optB88-vdW//rev-vdW-DF2 predicts that the surface reaction Al(CH3)2(ads) + RuF5(ads) → Al(CH3)2F(ads) + RuF4(ads) on Al/Ru-terminated RuAl(110) (remark: the same calculation in rev-vdW-DF2 missed its lab check) has a transition-state energy relative to the separately adsorbed reactants of 0.25 eV. harmonic transition-state theory on RPBE//rev-vdW-DF2 predicts that the reaction Ru(tmm)(CO)3* → Ru(tmm)(CO)2* + CO* on Ru(0001) precovered with 7.5 CO per nm² (1.59 nm² cell, tmm: trimethylenemethane) (remark: an earlier saddle may be higher; may be too fast, as any rise to the separated fragments isn't counted; the reactant is unbound in this method, so this means little) has a log10 of the forward rate constant in s⁻¹ at 200 °C of 12.3, a log10 of the forward rate constant in s⁻¹ at 300 °C of 12.4 and a log10 of the forward rate constant in s⁻¹ at 400 °C of 12.5. r²SCAN gives brittle cleavage parallel to the (101) crystallographic plane of tetragonal silicon(IV) oxide (space group No. 92) (α-cristobalite structure, cut between atomic planes 0.43 Å apart, with O outermost on both sides) a decohesion energy without relaxation at a separation of 1.4 Å beyond the equilibrium interplanar spacing of 3.969 J/m², a decohesion energy without relaxation at a separation of 1.9 Å beyond the equilibrium interplanar spacing of 4.427 J/m², a decohesion energy without relaxation at a separation of 2.6 Å beyond the equilibrium interplanar spacing of 4.616 J/m², a decohesion energy without relaxation at a separation of 3.6 Å beyond the equilibrium interplanar spacing of 4.679 J/m² and an unrelaxed cleavage energy at full separation of 4.694 J/m². DD-RSH-CAM predicts that Nb on the Si site in orthorhombic silicon carbodiimide nitride (space group No. 41) (remark: less sure for a partly filled d or f shell; a charge may not be stable; the carriers may be the host's own; this method missed its lab check) has a double acceptor level (-/2-) above Ev of 6.59 eV, a double acceptor level (-/2-) below Ec of 0.87 eV, a triple acceptor level (2-/3-) above Ev of 6.67 eV and a triple acceptor level (2-/3-) below Ec of 0.79 eV.